Computed values

When Pb (Fm-3m) is measured, the mean surface energy is 0.62 J/m² (high temperature, printed temperature unit doubtful). The (10-12) surface of hcp Pb [P63/mmc] was studied in DFT-PBE, where its surface energy σ equals 0.34 J/m².
the (001) Al5SnZr2 surface [P4/mmm] was studied in DFT-r2SCAN, where its surface energy σ equals 1.31 J/m².